Simulation summary

We ran PBEsol on Hf2Ir2CoNiAl2 (P-4m2) (+1% uniaxial strain along [100]) and found that its atomic volume is 14.6 Å³/atom.

When Ga$_2$InTeSe$_2$ (P3m1) (under 1 GPa pressure) is calculated with M06-HF, the calculated E$_g$ (direct) is 5.446 eV.

When ZnMg$_3$CsSbAs$_2$ (Pmm2) is calculated with PBEsol, the atomic volume is 27.0 Å³/atom.

When Rh2Pt5 (C2/m) is calculated with LDA (VWN), the density of states within about 0.2 eV of the Fermi energy is 1.862 states/eV per atom.

When AlCuSSe (I2$_1$2$_1$2$_1$) ((010) in-plane biaxial strain of +3%) is calculated with HSE06, the atomic volume is 20.6 Å³/atom.

When Fe$_6$CGe$_2$ (P$\bar{6}$2m) is calculated with HSE06 (remark: doubtful: the cell isn't fully relaxed), the total magnetic moment per atom is 2.03 Bohr magnetons per atom.

When Ca3Cu2Cd2P4 (P-3m1) is calculated with r²SCAN, the arithmetic mean of the Voigt and Reuss shear moduli is 46.51 GPa, the Hill-averaged Young's modulus is 114.3 GPa, the elastic stiffness constant C$_{11}$ is 156.0 GPa, the elastic stiffness constant C$_{12}$ is 46.01 GPa and the elastic stiffness constant C$_{13}$ is 35.31 GPa.

When AlCuTi$_2$ (Pmmm) ((001) in-plane biaxial strain of +1.5%) is calculated with r²SCAN, the density of states within about 0.2 eV of the Fermi energy is 0.756 states/eV per atom, the energy relative to the unstrained structure is 4.673 meV/atom and the average of the two in-plane principal stresses (tension taken as positive) is 3.499 GPa.

We ran PET-OMat-S (machine-learned potential) on BaPtCdGa2 (I-4m2) and found that its lowest ω$_{opt}$(Γ) (< 0 if imaginary) is 22.66 cm^-1.

We ran MS-B86bl on PbTa$_8$ (I4/mmm) and found that its density of states within about 0.2 eV of the Fermi energy is 0.988 states/eV per atom.

When LiYBaS$_3$ (P2$_1$/m) is calculated with MACE-MPA-0 (machine-learned potential), the E$_f$ is -1.94 eV/atom.

When TiB (Pnma) (+1.5% uniaxial strain along [100]) is calculated with r²SCAN, the density of states within about 0.2 eV of the Fermi energy is 0.458 states/eV per atom, the energy relative to the unstrained structure is 2.895 meV/atom and the stress along the uniaxial loading direction (positive for tension) is 5.886 GPa.

When RuNbTi$_2$N$_4$ (P$\bar{6}$m2) is calculated with PET-OMat-S (machine-learned potential), the atomic volume is 10.3 Å³/atom.

When La5TlSe4 (I4/m) is calculated with PET-OMat-S (machine-learned potential), the lowest ω$_{opt}$(Γ) (< 0 if imaginary) is 57.05 cm^-1.

We ran r²SCAN on NiMoNb$_2$Ti$_2$ (P4mm) ((110) in-plane biaxial strain of +3%) and found that its lattice parameter a is 3.135 Å, its length of lattice vector c is 9.867 Å, its crystal density is 7.487 g/cm^3, its mean nearest-neighbour (NN) spacing is 2.641 Å, its shortest Nb–neighbor distance in the first coordination shell is 2.656 Å and its distance from Nb to its farthest first-shell neighbor is 3.468 Å.

When GeSb6S10 (R-3m) (at 0.5 GPa) is calculated with HSE06, the calculated E$_g$ (direct) is 0.726 eV.

When GaFe$_5$ (C2/m) (FM) is calculated with LDA, the density of states within about 0.2 eV of the Fermi energy is 0.949 states/eV per atom, the spin polarization near E$_F$ is 1.72 % and the maximum site-projected spin moment is 2.078 μ_B.

When GdCd$_2$ (Fd$\bar{3}$m) (at the lattice parameters of Mg$_2$Gd) is calculated with PBEsol, the total magnetic moment per atom is 2.48 Bohr magnetons per atom.

When PbBeZn2Te4 (P3m1) is calculated with HSE06, the calculated E$_g$ (direct) is 1.848 eV and the 50th-percentile optical transition energy is 4.889 eV.

We ran r²SCAN on Ga$_2$CuPt$_4$La (C2/m) and found that its atomic volume is 17.5 Å³/atom.

When Ag$_3$Mo$_5$ (C2/m) is calculated with r²SCAN, the lattice parameter a is 9.830 Å, the b is 4.484 Å, the length of lattice vector c is 6.378 Å, the crystal density is 10.28 g/cm^3, the mean nearest-neighbour (NN) spacing is 2.601 Å and the ∠(a, c) of the conventional cell is 112.6 degrees.

We ran HSE06 on Al$_2$Ti (Cmmm) (+2.25% biaxial strain in (100), no Poisson relaxation) and found that its calculated band-gap energy is 0.00 eV.

We ran r²SCAN on InMg$_2$NaSe$_4$ (Aem2) (remark: doubtful) and found that its directionally averaged hole effective mass (harmonic mean) is 2.220 m0.

When Ga2Al4P3Sb3 (P-4m2) (P-4m2 order with 22% unlike pairs) is calculated with PET-MAD-S 1.6 (machine-learned potential), the lowest ω$_{opt}$(Γ) (< 0 if imaginary) is 50.41 cm^-1.